Simulation summary

PET-OMat-S (machine-learned potential) predicts that ScZrRh₆ [P4/mmm] has an incompressibility of 202 GPa. HSE06 predicts that K₂CaTiS₄ [P2/m] has a mean distance between the titanium site and the 6 closest atoms of 2.499 Å. r²SCAN+rVV10 gives Cd₂SSe [I-42d] a theoretical minimum direct band gap of 1.239 eV. r²SCAN gives D019 WCo₃ [P6₃/mmc] (biaxially strained by -1% in the (0001) plane) an ε_⊥ (normal to the (0001) plane) of 0.592 %. r²SCAN predicts that Sc3Cu2Zn [P4/mmm] (+1% uniaxial strain along [110]) has a lattice parameter a of 3.267 Å, a lattice constant c of 9.860 Å, a mass density of 5.166 g/cm³, an average nearest-neighbor distance ⟨d_NN⟩ of 2.805 Å, a minimum distance from Cu to its nearest neighbors of 2.784 Å and a distance from copper to the furthest atom in its first coordination sphere of 2.842 Å. HSE06 gives AuIrSe2 [R-3m] a mass density of 10.21 g/cm³, an average nearest-neighbor distance ⟨d_NN⟩ of 2.439 Å, a lattice parameter a of 3.761 Å, a lattice constant c of 21.79 Å and a mean distance between the selenium site and the 4 closest atoms of 2.470 Å. PET-OMAD-S (machine-learned potential) gives HgAlInSe₄ [I-4] a Hill shear modulus of 16.75 GPa, a Hill Young's modulus E_H of 42.58 GPa, a C11 of 44.14 GPa, a C12 of 19.45 GPa, a C13 of 26.71 GPa and a C33 of 47.09 GPa. PBEsol predicts that TaNb₂Ru₆Pt₃ [C2/m] has an average volume per atom of 14.5 Å3/atom. PET-OMAD-S (machine-learned potential) gives PNO [Cc] (-1.5% biaxial strain in the (001) plane) a Tr(κ_L)/3 at 300 K of 41.16 W/mK and a mean κ_lat of the monoisotopic crystal at T = 300 K of 41.20 W/mK. vdW-DF3-opt1 gives Cd₂SiS₄ [I-42m] (uniaxially strained by +3% along [100]) an average volume per atom of 24.2 Å3/atom. BEEF-vdW gives Ta₂V₂Si₄Sb₃P [I4mm] an E_f of -0.25 eV/atom. PBEsol gives CaBi₂S₃O [Cm] a lowest zone-center optical phonon frequency (negative if imaginary) of 30.76 cm^-1. r²SCAN gives Tl₂PdCl₃Br [Amm2] (uniaxially strained by -0.8% along [001]) a theoretical band gap E_g of 1.08 eV. HSE06 predicts that SrPb₂Br₅Cl [Cm] (keeping the CaPb₂Br₅Cl lattice) has a theoretical minimum direct band gap of 4.358 eV. PBEsol+SOC gives SrMnGe [P4/nmm] (-2% uniaxial strain along [001]) a magnetization M of 0.73 μ_B/atom. BEEF-vdW predicts that RuB [I4₁md] has a D(E) averaged from about 0.2 eV below to about 0.2 eV above E_F of 0.671 states/eV per atom, an average v_F of 3.011 10⁵ m/s, an intraband plasma frequency ω_p (isotropic average) of 4.473 eV, a bare in-plane plasma frequency ω_p,ab of 4.891 eV, an unscreened plasma frequency along c of 3.491 eV and a product of resistivity and electron mean free path, averaged over directions of 10.10 10⁻¹⁶ Ω m².